DFT results

Compound & Space group & Case & Method & Result \\
\hline
Zr$_{4}$C$_{3}$O & Cmmm, #65 & (201) slab & r2SCAN meta-GGA & r²SCAN adsorption energy of H -0.02 eV \\
Pt$_{15}$AlSn$_{4}$ & P4/mmm, #123 & (115) slab & r2SCAN meta-GGA & r²SCAN adsorption energy of H -0.75 eV; r2SCAN-calculated adsorption energy E$_{ads}$ for OH -0.30 eV; r²SCAN adsorption energy difference ΔE_H − ΔE_OH -0.45 eV \\
KCu$_{9}$Si$_{4}$ & I4/mcm, #140 & (001) slab & r2SCAN meta-GGA & r²SCAN adsorption energy of H -0.38 eV; r²SCAN adsorption energy of O -0.41 eV; r2SCAN adsorption energy of H relative to that of O 0.03 eV \\
Sc$_{2}$TaN$_{3}$ & Pnma, #62 & (010) slab & r2SCAN meta-GGA & r²SCAN adsorption energy of H -0.58 eV \\
La$_{3}$Cu$_{4}$Si$_{4}$ & Immm, #71 & - & r2SCAN meta-GGA & r²SCAN adsorption energy of H -0.905 eV; r2SCAN-calculated adsorption energy E$_{ads}$ for CO -1.42 eV; r²SCAN adsorption energy difference ΔE_H − ΔE_CO 0.51 eV \\
Mn$_{4}$Fe$_{3}$Al & Immm, #71 & (001) slab & r2SCAN meta-GGA & r²SCAN adsorption energy of H -0.846 eV; r2SCAN-calculated adsorption energy E$_{ads}$ for CO -2.26 eV; r²SCAN adsorption energy difference ΔE_H − ΔE_CO 1.42 eV \\
Zr$_{5}$CN$_{4}$ & R-3m, #166 & (10-110) slab & r2SCAN meta-GGA & r²SCAN adsorption energy of H -0.32 eV; r²SCAN adsorption energy of S -1.82 eV; r2SCAN adsorption energy of H relative to that of S 1.51 eV \\
HfCuGe & Pnma, #62 & (210) slab, slab: large & r2SCAN meta-GGA & r²SCAN adsorption energy of H -0.625 eV \\